Simulation summary

crystal, symmetry, case, theory, electron deformation potential [eV]
Te4S, No. 5, "temperature: 300, bands: hse06, carriers: electrons, doping: 19", "strained cells' levels (r2SCAN, without spin-orbit coupling)", 1.4
AuInSnTe4, I-4, "temperature: 900, bands: hse06, carriers: electrons, doping: 19", "strained cells' levels (r2SCAN, without spin-orbit coupling)", 3.4
KNa3InGa3BiSb15, No. 6, "temperature: 600, bands: hse06, carriers: electrons, doping: 19", "strained cells' levels (r2SCAN, without spin-orbit coupling)", 3.2
ordoñezite (ZnSb2O6), -, -, "strained cells' levels (r2SCAN, without spin-orbit coupling)", 9.9